r²SCAN run on InGaZnO4 (amorphous, quench rate = 3 K/ps), Ga atom (bonded to 5 O; to 4 O without the defect; 3.33 Å from the defect) at an O vacancy holding one H (charge +1; as H on metal; the missing O was bonded to 2 In and 1 Zn; nearest metals Zn at 1.8 Å, In at 2.1 Å, In at 2.1 Å, Ga at 3.3 Å and Zn at 3.5 Å) (remark: not checked against measurements; a learned potential made the glass; without the cell's charged background, about 0.2 eV higher per unit of positive charge; with the core hole its sign may differ) finished: initial-state contribution to the Ga 1s binding energy shift from the average over Ga atoms in the defect-free film = 0.17 eV, change in the atom's initial-state Ga 1s binding energy on introducing the defect = 0.17 eV